First-principles data

- an isolated pair of neutral Li and Ta atoms, lowest electronic state found, relative to the separate atoms: scalar-relativistic ωB97M-V (remark: not checked against measurements; lacks spin-orbit coupling, which matters here) interaction energy ΔE_int at 2.2 Å -0.551 eV
- pair of neutral Be and Au atoms in vacuum, state: lowest found, energy reference: free atoms: scalar-relativistic MP2 (remark: not checked against measurements) interaction energy ΔE_int at 1 Å 40.83 eV, interaction energy ΔE_int at 1.1 Å 24.82 eV, interaction energy ΔE_int at 1.2 Å 14.80 eV, interaction energy ΔE_int at 1.3 Å 8.369 eV, interaction energy ΔE_int at 1.4 Å 4.184 eV, interaction energy ΔE_int at 1.5 Å 1.454 eV
- pair of neutral Mn and Ge atoms in vacuum, state: lowest found, energy reference: free atoms: scalar-relativistic CCSD(T) (remark: not checked against measurements; less sure, as one determinant describes the pair poorly) interaction energy ΔE_int at 1.1 Å 64.65 eV, interaction energy ΔE_int at 1.4 Å 16.75 eV
- pair of neutral In and W atoms in vacuum, state: lowest found, energy reference: free atoms: scalar-relativistic ωB97M-V (remark: not checked against measurements) interaction energy ΔE_int at 0.4 Å 8046.8 eV, interaction energy ΔE_int at 0.45 Å 5549.6 eV, interaction energy ΔE_int at 0.5 Å 3939.2 eV, interaction energy ΔE_int at 0.6 Å 2140.9 eV, interaction energy ΔE_int at 0.7 Å 1226.4 eV, interaction energy ΔE_int at 0.8 Å 719.2 eV
- pair of neutral Zn and Ba atoms in vacuum, state: lowest found, energy reference: free atoms: scalar-relativistic Hartree-Fock (remark: not checked against measurements) interaction energy ΔE_int at 1.3 Å 54.77 eV, interaction energy ΔE_int at 1.4 Å 38.54 eV, interaction energy ΔE_int at 1.5 Å 27.57 eV, interaction energy ΔE_int at 1.6 Å 20.05 eV, interaction energy ΔE_int at 1.8 Å 11.18 eV, interaction energy ΔE_int at 2 Å 6.669 eV
- pair of neutral Mn and As atoms in vacuum, state: lowest found, energy reference: free atoms: scalar-relativistic CCSD(T) (remark: not checked against measurements) interaction energy ΔE_int at 2 Å 0.162 eV, interaction energy ΔE_int at 2.2 Å -0.492 eV
- an isolated pair of neutral Zr and Cd atoms, lowest electronic state found, relative to the separate atoms: scalar-relativistic Hartree-Fock (remark: not checked against measurements) interaction energy ΔE_int at 0.3 Å 11286.1 eV, interaction energy ΔE_int at 0.35 Å 7757.9 eV, interaction energy ΔE_int at 0.4 Å 5385.4 eV, interaction energy ΔE_int at 0.45 Å 3812.2 eV, interaction energy ΔE_int at 0.5 Å 2790.8 eV, interaction energy ΔE_int at 0.6 Å 1606.3 eV
- pair of neutral Ag and Cd atoms in vacuum, state: lowest found, energy reference: free atoms: scalar-relativistic LDA (remark: not checked against measurements) interaction energy ΔE_int at 0.8 Å 617.6 eV, interaction energy ΔE_int at 0.9 Å 386.6 eV, interaction energy ΔE_int at 1 Å 249.7 eV, interaction energy ΔE_int at 1.1 Å 162.8 eV, interaction energy ΔE_int at 1.2 Å 107.3 eV, interaction energy ΔE_int at 1.3 Å 70.37 eV
- pair of neutral Pd and Hf atoms in vacuum, state: lowest found, energy reference: free atoms: scalar-relativistic PBE0 (remark: not checked against measurements; lacks spin-orbit coupling, which matters here) interaction energy ΔE_int at 1.1 Å 136.5 eV, interaction energy ΔE_int at 1.2 Å 83.70 eV, interaction energy ΔE_int at 1.3 Å 51.06 eV, interaction energy ΔE_int at 1.4 Å 30.46 eV, interaction energy ΔE_int at 1.5 Å 17.44 eV, interaction energy ΔE_int at 1.6 Å 9.282 eV
- pair of neutral He and Cl atoms in vacuum, state: lowest found, energy reference: free atoms: scalar-relativistic PBE0 (remark: not checked against measurements) interaction energy ΔE_int at 2 Å 0.323 eV, interaction energy ΔE_int at 2.2 Å 0.144 eV, interaction energy ΔE_int at 2.4 Å 0.060 eV, interaction energy ΔE_int at 2.6 Å 0.021 eV
- pair of neutral Cl and Nb atoms in vacuum, state: lowest found, energy reference: free atoms: scalar-relativistic PBE0 (remark: not checked against measurements) interaction energy ΔE_int at 0.6 Å 742.0 eV, interaction energy ΔE_int at 0.7 Å 459.6 eV, interaction energy ΔE_int at 0.8 Å 292.5 eV, interaction energy ΔE_int at 0.9 Å 186.2 eV, interaction energy ΔE_int at 1 Å 118.1 eV, interaction energy ΔE_int at 1.1 Å 76.37 eV
- pair of neutral K and Rb atoms in vacuum, state: lowest found, energy reference: free atoms: scalar-relativistic PBE0 (remark: not checked against measurements) interaction energy ΔE_int at 0.6 Å 750.0 eV, interaction energy ΔE_int at 0.7 Å 473.2 eV, interaction energy ΔE_int at 0.8 Å 313.6 eV, interaction energy ΔE_int at 0.9 Å 211.1 eV, interaction energy ΔE_int at 1 Å 143.0 eV, interaction energy ΔE_int at 1.1 Å 99.32 eV
- Mo–Mo pair (neutral atoms, isolated), state: lowest found, energy reference: free atoms: scalar-relativistic CCSD(T) (remark: not checked against measurements) interaction energy ΔE_int at 2 Å -3.177 eV
- pair of neutral Li and Ne atoms in vacuum, state: lowest found, energy reference: free atoms: scalar-relativistic CCSD(T) (remark: not checked against measurements) interaction energy ΔE_int at 0.6 Å 72.38 eV, interaction energy ΔE_int at 0.7 Å 44.34 eV, interaction energy ΔE_int at 0.8 Å 26.62 eV, interaction energy ΔE_int at 0.9 Å 15.91 eV, interaction energy ΔE_int at 1 Å 9.512 eV, interaction energy ΔE_int at 1.1 Å 5.707 eV
- pair of neutral He and Nb atoms in vacuum, state: lowest found, energy reference: free atoms: scalar-relativistic MP2 (remark: not checked against measurements) interaction energy ΔE_int at 0.3 Å 744.4 eV, interaction energy ΔE_int at 0.35 Å 534.4 eV, interaction energy ΔE_int at 0.4 Å 389.1 eV, interaction energy ΔE_int at 0.45 Å 286.1 eV, interaction energy ΔE_int at 0.5 Å 212.8 eV, interaction energy ΔE_int at 0.6 Å 122.2 eV
- pair of neutral Zn and Zr atoms in vacuum, state: lowest found, energy reference: free atoms: scalar-relativistic LDA (remark: not checked against measurements) interaction energy ΔE_int at 0.7 Å 567.5 eV, interaction energy ΔE_int at 0.8 Å 328.2 eV, interaction energy ΔE_int at 0.9 Å 200.2 eV, interaction energy ΔE_int at 1 Å 126.4 eV, interaction energy ΔE_int at 1.1 Å 81.26 eV, interaction energy ΔE_int at 1.2 Å 52.71 eV
- an isolated pair of neutral Si and Cu atoms, lowest electronic state found, relative to the separate atoms: scalar-relativistic Hartree-Fock (remark: not checked against measurements) interaction energy ΔE_int at 0.5 Å 790.7 eV, interaction energy ΔE_int at 0.6 Å 459.6 eV, interaction energy ΔE_int at 0.7 Å 270.8 eV, interaction energy ΔE_int at 0.8 Å 155.0 eV, interaction energy ΔE_int at 0.9 Å 90.87 eV, interaction energy ΔE_int at 1 Å 55.15 eV
- pair of neutral Mo and Tl atoms in vacuum, state: lowest found, energy reference: free atoms: scalar-relativistic Hartree-Fock (remark: not checked against measurements; lacks spin-orbit coupling, which matters here) interaction energy ΔE_int at 1.1 Å 187.9 eV, interaction energy ΔE_int at 1.2 Å 126.1 eV, interaction energy ΔE_int at 1.3 Å 86.91 eV, interaction energy ΔE_int at 1.4 Å 60.73 eV, interaction energy ΔE_int at 1.5 Å 42.20 eV, interaction energy ΔE_int at 1.6 Å 29.52 eV
- pair of neutral Ca and Mo atoms in vacuum, state: lowest found, energy reference: free atoms: scalar-relativistic Hartree-Fock (remark: not checked against measurements) interaction energy ΔE_int at 0.25 Å 8904.3 eV, interaction energy ΔE_int at 0.3 Å 5907.5 eV, interaction energy ΔE_int at 0.35 Å 4072.1 eV, interaction energy ΔE_int at 0.4 Å 2815.9 eV, interaction energy ΔE_int at 0.45 Å 2018.8 eV, interaction energy ΔE_int at 0.5 Å 1492.2 eV
- pair of neutral Si and Br atoms in vacuum, state: lowest found, energy reference: free atoms: scalar-relativistic MP2 (remark: not checked against measurements) interaction energy ΔE_int at 1.1 Å 62.85 eV, interaction energy ΔE_int at 1.2 Å 41.42 eV, interaction energy ΔE_int at 1.3 Å 26.24 eV, interaction energy ΔE_int at 1.4 Å 15.70 eV, interaction energy ΔE_int at 1.5 Å 8.539 eV, interaction energy ΔE_int at 1.6 Å 3.760 eV
- pair of neutral K and Kr atoms in vacuum, state: lowest found, energy reference: free atoms: scalar-relativistic Hartree-Fock (remark: not checked against measurements) interaction energy ΔE_int at 1.2 Å 73.22 eV, interaction energy ΔE_int at 1.3 Å 53.81 eV, interaction energy ΔE_int at 1.4 Å 40.51 eV, interaction energy ΔE_int at 1.5 Å 30.29 eV, interaction energy ΔE_int at 1.6 Å 22.50 eV, interaction energy ΔE_int at 1.8 Å 12.27 eV
- pair of neutral Nb and Ag atoms in vacuum, state: lowest found, energy reference: free atoms: scalar-relativistic r2SCAN (remark: not checked against measurements) interaction energy ΔE_int at 1.3 Å 53.02 eV, interaction energy ΔE_int at 1.4 Å 34.43 eV, interaction energy ΔE_int at 1.5 Å 22.28 eV, interaction energy ΔE_int at 1.6 Å 14.27 eV, interaction energy ΔE_int at 1.8 Å 5.426 eV, interaction energy ΔE_int at 2 Å 1.404 eV
- pair of neutral Rh and Hg atoms in vacuum, state: lowest found, energy reference: free atoms: scalar-relativistic LDA (remark: not checked against measurements) interaction energy ΔE_int at 0.9 Å 449.6 eV, interaction energy ΔE_int at 1 Å 280.8 eV, interaction energy ΔE_int at 1.1 Å 180.5 eV, interaction energy ΔE_int at 1.2 Å 116.9 eV, interaction energy ΔE_int at 1.3 Å 75.55 eV, interaction energy ΔE_int at 1.4 Å 48.55 eV
- pair of neutral Si and Co atoms in vacuum, state: lowest found, energy reference: free atoms: scalar-relativistic Hartree-Fock (remark: not checked against measurements) interaction energy ΔE_int at 0.5 Å 756.9 eV, interaction energy ΔE_int at 0.6 Å 438.2 eV, interaction energy ΔE_int at 0.7 Å 264.0 eV, interaction energy ΔE_int at 0.8 Å 156.3 eV, interaction energy ΔE_int at 0.9 Å 94.14 eV, interaction energy ΔE_int at 1 Å 58.83 eV
- pair of neutral Cl and Ni atoms in vacuum, state: lowest found, energy reference: free atoms: scalar-relativistic ωB97M-V (remark: not checked against measurements) interaction energy ΔE_int at 0.2 Å 9026.8 eV, interaction energy ΔE_int at 0.25 Å 5637.7 eV, interaction energy ΔE_int at 0.3 Å 3667.3 eV, interaction energy ΔE_int at 0.35 Å 2454.6 eV, interaction energy ΔE_int at 0.4 Å 1703.2 eV, interaction energy ΔE_int at 0.45 Å 1226.1 eV
- pair of neutral B and Ti atoms in vacuum, state: lowest found, energy reference: free atoms: scalar-relativistic PBE0 (remark: not checked against measurements) interaction energy ΔE_int at 0.8 Å 56.19 eV, interaction energy ΔE_int at 0.9 Å 31.95 eV, interaction energy ΔE_int at 1 Å 18.18 eV, interaction energy ΔE_int at 1.1 Å 10.11 eV, interaction energy ΔE_int at 1.2 Å 5.336 eV, interaction energy ΔE_int at 1.3 Å 2.431 eV
- pair of neutral V and Hg atoms in vacuum, state: lowest found, energy reference: free atoms: scalar-relativistic PBE0 (remark: not checked against measurements) interaction energy ΔE_int at 1.3 Å 49.28 eV, interaction energy ΔE_int at 1.4 Å 33.34 eV, interaction energy ΔE_int at 1.5 Å 22.59 eV, interaction energy ΔE_int at 1.6 Å 15.30 eV, interaction energy ΔE_int at 1.8 Å 6.927 eV, interaction energy ΔE_int at 2 Å 2.962 eV
- pair of neutral W and Re atoms in vacuum, state: lowest found, energy reference: free atoms: scalar-relativistic LDA (remark: not checked against measurements) interaction energy ΔE_int at 1 Å 264.8 eV
- pair of neutral K and Pd atoms in vacuum, state: lowest found, energy reference: free atoms: scalar-relativistic PBE0 (remark: not checked against measurements) interaction energy ΔE_int at 1.2 Å 47.16 eV, interaction energy ΔE_int at 1.3 Å 30.02 eV, interaction energy ΔE_int at 1.4 Å 18.80 eV, interaction energy ΔE_int at 1.5 Å 11.50 eV, interaction energy ΔE_int at 1.6 Å 6.814 eV, interaction energy ΔE_int at 1.8 Å 1.991 eV
- pair of neutral P and K atoms in vacuum, state: lowest found, energy reference: free atoms: scalar-relativistic r2SCAN (remark: not checked against measurements) interaction energy ΔE_int at 0.45 Å 924.2 eV, interaction energy ΔE_int at 0.5 Å 691.4 eV, interaction energy ΔE_int at 0.6 Å 418.4 eV, interaction energy ΔE_int at 0.7 Å 275.5 eV, interaction energy ΔE_int at 0.8 Å 188.0 eV, interaction energy ΔE_int at 0.9 Å 127.6 eV
- an isolated pair of neutral Ar and Zr atoms, lowest electronic state found, relative to the separate atoms: scalar-relativistic LDA (remark: not checked against measurements) interaction energy ΔE_int at 0.6 Å 764.1 eV, interaction energy ΔE_int at 0.7 Å 476.5 eV, interaction energy ΔE_int at 0.8 Å 306.1 eV, interaction energy ΔE_int at 0.9 Å 197.6 eV, interaction energy ΔE_int at 1 Å 128.3 eV, interaction energy ΔE_int at 1.1 Å 86.19 eV
- an isolated pair of neutral Mo and Pt atoms, lowest electronic state found, relative to the separate atoms: scalar-relativistic MP2 (remark: not checked against measurements; lacks spin-orbit coupling, which matters here) interaction energy ΔE_int at 1.1 Å 147.5 eV, interaction energy ΔE_int at 1.2 Å 89.49 eV, interaction energy ΔE_int at 1.3 Å 53.57 eV, interaction energy ΔE_int at 1.4 Å 31.16 eV, interaction energy ΔE_int at 1.5 Å 16.98 eV, interaction energy ΔE_int at 2 Å -2.783 eV